Computed values

compound  space group  theory  spectral reflectance R(λ) at 450 nm [%]  spectral reflectance R(λ) at 550 nm [%]  spectral reflectance R(λ) at 633 nm [%]  spectral reflectance R(λ) at 650 nm [%]
tetragonal YCo4Ge6  I-42m, tetragonal  r2SCAN meta-GGA  49  52  50  50
tetragonal Ag4AuGa3  I4/mmm, tetragonal  r2SCAN meta-GGA  78  79  82  82
orthorhombic Ca5CuAg2  Pbam, orthorhombic  r2SCAN meta-GGA  65  76  76  75
tetragonal K2CuCoF6  P4/mmm, tetragonal  r²SCAN+U  4  7  4  4
hexagonal La3Mg2Ag3  P6_3/mcm, hexagonal  r2SCAN meta-GGA  53  60  66  66
orthorhombic La4SbTeSe2  Imma, orthorhombic  r²SCAN+rVV10  26  24  19  18
monoclinic Ca2Rh2In3  C2/m, monoclinic  r2SCAN meta-GGA  48  50  53  54
rhombohedral FrAmTe2  R-3m, rhombohedral  r²SCAN+rVV10  20  19  22  22
cubic LaAu3  Fm-3m, cubic  r2SCAN meta-GGA  50  70  75  75
orthorhombic Ca2NiZn  Amm2, orthorhombic  r2SCAN meta-GGA  56  59  58  58
hexagonal Mn4ZnInC2  P-6m2, hexagonal  r2SCAN meta-GGA  48  51  51  52
orthorhombic Nb5Ru6Ge  Immm, orthorhombic  r2SCAN meta-GGA  59  58  59  59